Computed values

We ran r²SCAN on interstitial N in 4H-SiC (lowest-energy configuration for each charge state) (remark: not checked against measurements) and found that its lowest principal value of the force dipole tensor at defect charge q = -1, Fermi level at the top of the valence band (positive when it dilates the crystal) is 5.8 eV, its middle of the three eigenvalues of the elastic dipole P, charge state q = -1, Fermi level pinned at the VBM, P > 0 for expansion is 6.0 eV and its highest principal component of the elastic dipole tensor, P_max (charge state -1, Fermi level at the valence band maximum, positive for expansion of the host) is 34.2 eV.
We ran HSE06 on Ge at a substitutional site next to interstitial C in Si (charge +1, spin 1/2, about Cs symmetry, nucleus: Ge with 4 Si at 2.41 to 2.50 Å, part of the defect, 3.81 Å from the atom with the most spin) (remark: sensitive to the k-mesh) and found that its Voronoi spin population of the atom is 0.001 electrons and its spin-up minus spin-down p occupation in the atom's PAW sphere is -0.001 electrons.
We ran HSE06 ΔSCF on r2SCAN+rVV10 geometries on a C atom (in C9H27N3Sn; bonded to H, 2 C and Sn) of reacted Sn(iPr)(NMe2)3 (turned into C9H27N3Sn (with H2 from the slab, on O)) on α-cristobalite SiO2(101) with 4.9 single silanols per nm² (coverage 0.61 per nm²) (remark: its lab check passed, but had no case like this; other products may be lower) and found that its C 1s core ionization energy (relative to the vacuum level of the surface with no adsorbate, calibrated using one experimental peak) is 290.53 eV.
We ran scalar-relativistic r2SCAN on a two-atom system of uncharged F and Sn in free space (unrestricted formalism, lowest electronic state obtained) and found that its ⟨S²⟩ at 0.5 Å is 3.76, its ⟨S²⟩ at 0.6 Å is 0.75, its ⟨S²⟩ at 0.7 Å is 0.76, its ⟨S²⟩ at 0.8 Å is 0.76, its ⟨S²⟩ at 0.9 Å is 3.75 and its ⟨S²⟩ at 1 Å is 3.75.